Within r2SCAN, a neutral Co vacancy (next to 6 Co, 1 Cu and 7 Ti) in Ti3Co4Cu in R-3m (32-atom cell, from the pure elements) is found to have a ΔEf of 1.11 eV.
Within r2SCAN, substitutional Fe on the Ga site in tetragonal AuGa₂Se₄ (gold gallium selenide) in P4̄2m (1 in every 8 substituted) is found to have a lattice constant a of 5.348 Å, a c of 6.069 Å, an average distance from the dopant site to its 4 nearest neighbors of 2.205 Å and a relative change in volume per atom of -1.008 %.
Within PBEsol, Ge substituting for In in Au2In in Cmc21 (1 in 12) is found to have a DOS within ~0.4 eV of EF of 0.259 states/eV per atom.
Within r2SCAN, substitutional Sb on the Si site in tetragonal MnCo₂Si (manganese cobalt silicide) in P4/mmm (1 in every 8 substituted) is found to have an energy of substitution of 1.84 eV.
Within r2SCAN, the (100) surface of tetragonal CaPtCuGa₂ intermetallic in I4̄m2 (slab thickness = 6.2 Å) is found to have a DOS within ~0.2 eV of EF of 0.458 states/eV per atom.
Within HSE06, a neutral Hg-on-S antisite (site 1 of 4) in Cd6HgS4Se3 in R3m (42-atom cell) is found to have a theoretical largest gap near EF of 1.182 eV, a theoretical gap between the highest occupied and lowest unoccupied levels of 0.000 eV and a maximum site-projected spin moment of 0.000 Bohr magnetons.
monoclinic CuAlSeTe in Cc was studied in WC, where its conduction-band effective mass equals 0.12 m0.
monoclinic InGa₃As₂Sb₂ in Cm was studied in PBEsol, where its bulk modulus equals 56 GPa.
Within HSE06, Co substituting for Hg in zinc-blende HgSe in F-43m (6.25% Co) (remark: doubtful: the moment doesn't fit the electron count, so bands are partly filled on this k-mesh) is found to have a theoretical gap between the highest occupied and lowest unoccupied levels of 0.000 eV, a total magnetic moment per cell of 2.75 Bohr magnetons and a maximum site-projected spin moment of 2.610 Bohr magnetons.
The (111) surface of cubic Ti₆Sn₂O (titanium tin oxide) in Fm3̄m (slab thickness = 14.3 Å) was studied in r2SCAN+D3(BJ), where its workfunction equals 4.29 eV.
rhombohedral SnGe₃Si in R3m was studied in r2SCAN, where its DOS within ~0.4 eV of EF equals 0.042 states/eV per atom.
Substitutional Cu on the Ta site in L12 TaRh₃ in Pm3̄m (1 in every 8 substituted) was studied in HSE12, where its DOS within ~0.4 eV of EF equals 0.360 states/eV per atom.